[vdW-DF-cx] B2 AuMg (Pm-3m), uniaxial strain ε = -0.8% along [001]: ρ0λ within the basal plane = 8.789 10⁻¹⁶ Ω m², ρλ product along [001] = 8.765 10⁻¹⁶ Ω m², elastic strain energy = -0.231 meV/atom, uniaxial stress (tension positive) = 0.204 GPa
[GGA-PBEsol] Pt2Si (I4/mmm), +1% (001) biaxial strain, out-of-plane dimension fixed: ρ0λ within the basal plane = 16.99 10⁻¹⁶ Ω m², ρλ product along [001] = 6.188 10⁻¹⁶ Ω m², elastic strain energy = 5.168 meV/atom, average in-plane normal stress (+ tensile, − compressive) = 5.218 GPa
[GGA-PBEsol] NbP2 (P6/mmm): ρ0λ within the basal plane = 6.103 10⁻¹⁶ Ω m², ρλ product along [001] = 4.896 10⁻¹⁶ Ω m²
[r²SCAN] AlSrSi (P-6m2): ρ0λ within the basal plane = 17.14 10⁻¹⁶ Ω m², ρλ product along [001] = 28.54 10⁻¹⁶ Ω m²
[GGA-PBE] Pd (Fm-3m), -3% biaxial strain in the (001) plane: ρ0λ within the basal plane = 4.077 10⁻¹⁶ Ω m², ρλ product along [001] = 4.390 10⁻¹⁶ Ω m², elastic strain energy = 12.64 meV/atom, average in-plane normal stress (+ tensile, − compressive) = -4.686 GPa
[GGA-PBEsol] MoNbTa (I4mm): ρ0λ within the basal plane = 5.619 10⁻¹⁶ Ω m², ρλ product along [001] = 9.171 10⁻¹⁶ Ω m²
[GGA-PBEsol] Al2TaTi (P4/mmm): ρ0λ within the basal plane = 9.733 10⁻¹⁶ Ω m², ρλ product along [001] = 10.23 10⁻¹⁶ Ω m², ν (Hill average) = 0.287, longitudinal wave speed cL in a polycrystal = 5.687 km s⁻¹, polycrystalline shear wave velocity = 3.107 km s⁻¹, Debye temperature (elastic) = 408.8 K
[AM05] Al (Fm-3m), +0.8% biaxial strain in the (111) plane: ρ0λ within the basal plane = 4.994 10⁻¹⁶ Ω m², ρλ product along [001] = 5.053 10⁻¹⁶ Ω m², elastic strain energy = 0.909 meV/atom, average in-plane normal stress (+ tensile, − compressive) = 1.235 GPa
[r²SCAN] TiN, uniaxial strain ε = +1.6% along [111]: ρ0λ within the basal plane = 5.927 10⁻¹⁶ Ω m², ρλ product along [001] = 6.272 10⁻¹⁶ Ω m², elastic strain energy = 3.247 meV/atom, uniaxial stress (tension positive) = 6.932 GPa
[GGA-PBEsol] SnAgAuIn (P3m1): ρ0λ within the basal plane = 10.28 10⁻¹⁶ Ω m², ρλ product along [001] = 14.38 10⁻¹⁶ Ω m²
[GGA-PBE] hexagonal close-packed Ti, -1.6% isotropic strain within the (0001) plane: ρ0λ within the basal plane = 13.33 10⁻¹⁶ Ω m², ρλ product along [001] = 9.888 10⁻¹⁶ Ω m², elastic strain energy = 5.616 meV/atom, average in-plane normal stress (+ tensile, − compressive) = -3.228 GPa
[r²SCAN] AlCuPt2 (I-4m2): ρ0λ within the basal plane = 15.06 10⁻¹⁶ Ω m², ρλ product along [001] = 6.655 10⁻¹⁶ Ω m², ν (Hill average) = 0.406, longitudinal wave speed cL in a polycrystal = 4.313 km s⁻¹, polycrystalline shear wave velocity = 1.716 km s⁻¹, Debye temperature (elastic) = 240.1 K